Computed values

With HSE06 with spin-orbit coupling where it matters, averaged at 300 K, over all directions, we obtain for orthorhombic Be4SSe3 [Pmn2_1, No. 31] (carriers: holes) a mean hole mass in HSE06 of 0.66 mₑ.
Calculations on rhombohedral B6Ba3Ca3N12Na3Sc [R3m, No. 160] with r²SCAN yield a formation energy of -1.2 eV per atom.
Calculations on orthorhombic AgKMo3O10 [Pnma, No. 62] with r²SCAN+U yield a net magnetic moment of 0.0 μB per atom.
Calculations on orthorhombic B4MoOs [Pmm2, No. 25] with r²SCAN yield a shear modulus of 238 GPa and a Young's modulus of 570 GPa.
With r²SCAN, we obtain for the (110) face of tetragonal CoRh2Ti [P4/mmm, No. 123] a surface energy of 2.5 J/m².
With r²SCAN, we obtain for the (011) face of monoclinic AsRh2Sn [P2_1/m, No. 11] an adsorption energy of whole H2 in r2SCAN of -0.13 eV.
Calculations on orthorhombic Au3Pt13Zr4 [Pmm2, No. 25] with r²SCAN yield a calculated band gap of 0.0 eV.
Calculations on orthorhombic Cu3LaSe3 [Pnma, No. 62] with HSE06+D3 yield a calculated band gap of 1.5 eV.
With HSE06, we obtain for VBO4 [I-4] a volume of 15 Å³ per atom.
Calculations on cubic Mg3NSb [Pm-3m, No. 221] (face: (1 1 0), atoms: as cut) with a search for surface states (r²SCAN+rVV10) yield a calculated gap at the face of 0.00 eV.
Calculations on tetragonal Al2Co3Rh3 [P4/mmm, No. 123] with r²SCAN yield a volume of 13 Å³ per atom.
Calculations on tetragonal AsCuRb2Se4 [I-4, No. 82] with HSE06 yield a net magnetic moment of 0.0 μB per atom.
With r²SCAN, we obtain for tetragonal Cd2Hf2Mn [I4/mmm, No. 139] a volume of 20 Å³ per atom.
Calculations on triclinic MoO15TaTcW2 [P-1, No. 2] with HSE06 yield a calculated least direct gap of 2.69 eV.
With r²SCAN, we obtain for triclinic Cu2O9Ti4 [P-1, No. 2] (no spin) a density of 4.11 g/cm³ and a cohesive energy of 6.18 eV/atom.
With HSE06, we obtain for monoclinic CuGdKO6W [P2_1, No. 4] a calculated band gap of 3.7 eV.
With r²SCAN, we obtain for hexagonal CN2Re5Tc2 [P-6m2, No. 187] a volume of 12 Å³ per atom.
With r²SCAN, we obtain for MnFeB2 [Pmc21] a bulk modulus of 192 GPa.
Calculations on Sr9Bi2Te6 [Cmc21] with HSE06 yield a calculated band gap of 1.1 eV.
Calculations on orthorhombic perovskite CrO3Sc with HSE06 yield a calculated least direct gap of 4.34 eV.
Calculations on monoclinic STeW [Cm, No. 8] with r²SCAN+rVV10 yield a bulk modulus of 45 GPa.
Calculations on the (0001) face of AlCTa2 MAX phase [P6_3/mmc, No. 194] with r²SCAN (remark: on the Al side of (0001), nearest to Al) yield a barrier to splitting adsorbed H2O in r2SCAN of 0.32 eV and a transition-state energy for splitting H2O in r2SCAN of -0.54 eV.
With r²SCAN+rVV10, we obtain for PdAlTe2 [P2/m] an exfoliation energy of 20.0 meV/Å².
With r²SCAN, we obtain for orthorhombic NiO3Y perovskite a density of 6.18 g/cm³, an energy above competing phases of -52 meV/atom and a cohesive energy of 5.98 eV/atom.
Calculations on the (001) surface of TaWTcC2N [Pmm2] with r²SCAN yield a surface energy of 2.4 J/m².
Calculations on monoclinic LiVO3·H2O [P2_1/m, No. 11] with r²SCAN+rVV10 yield a net magnetic moment of 0.0 μB per atom.
Calculations on Zn4Be12PoSe15 [Cm] with r²SCANh yield a net magnetic moment of 0.0 μB per atom.
Experimentally, BeTe (F-43m) has a band gap of 2.8 eV. Calculations on cubic BeTe [F-43m, No. 216] with HSE06 yield a calculated band gap of 2.7 eV.
Calculations on Sn2Ta2O7 [P1] with r²SCAN+rVV10 (remark: with spin-orbit coupling) yield an energy above competing phases of 51 meV/atom.
Calculations on the (0001) face of rhombohedral Ga2GeLi2Ni2 [R3m, No. 160] (no spin) with r²SCAN yield a surface energy of 0.6 J/m².
Calculations on trigonal Au6C4Ta5 [P-3m1, No. 164] with r²SCAN yield a shear modulus of 85 GPa and a Young's modulus of 225 GPa.
Calculations on orthorhombic AgGaSeTe [I2_12_12_1, No. 24] with r²SCAN+rVV10 yield a formation energy of -0.4 eV per atom.